First-principles data

Q: What does PBEsol on r2SCAN+rVV10 geometries give for a shorted capacitor of polar (Pca21) Hf0.5Zr0.5O2 (111) between Pt(111) electrodes (6 cation planes thick, ordered alloy, fcc Pt strained to fit the film, abrupt single-domain model, polarization counted from cubic fluorite, with 1/2 H added for each outermost cation at its top interface, polarized away from the top interface) (remark: the same calculation in HSE06 missed its lab check)?
A: The n-type SBH (polarization away from the interface) is 1.81 eV, the electron injection barrier at the electrode to which the polarization points is 2.04 eV, the p-type SBH (polarization away from the interface) is 2.20 eV and the p-type SBH (polarization into the interface) is 1.97 eV.

Q: What does HSE give for O interstitial near the amorphous HfO2/amorphous InGa3Zn2O8 interface (a-HfO2 side, 3.1 Å from interface 1, nearest neighbors 1 Hf and 2 O (q = +2), 4 Hf (q = -2)) (remark: one site in one model; the defect moves or rebonds away from this site; its depth differs with its charge; this method missed its lab check; includes rebonding)?
A: The ΔQ (+2/+1) is 17.5 amu^½ Å.

Q: What does rev-vdW-DF2 give for an ordered monolayer of the amine C10H6F17N (R-NH2 → RNH2*, R = 1H,1H,2H,2H-perfluorodecyl) on bare Ag(111) substrate (Γ = 2.32 molecules nm⁻², 1/cell) (remark: not checked against measurements)?
A: The energy of reaction per attached molecule starting from the unfunctionalised substrate and the gas (negative if downhill) is -1.25 eV, the area-normalized reaction energy with respect to the uncoated substrate and the vapor (negative values favorable) is -2.9 eV/nm² and the bare-substrate work function is 4.77 eV.

Q: What does RPBE//rev-vdW-DF2 give for the reaction Al(CH3)2Cl* → Al(CH3)Cl* + CH3* on Al/Ni-terminated NiAl(110) precovered with 3.7 (Cp) per nm² (1.64 nm² cell) (remark: it binds differently on the clean surface; the clean surface's cell may differ in width)?
A: The difference in gas-referenced transition-state energy between the covered and clean surfaces (covered − clean) is 1.63 eV.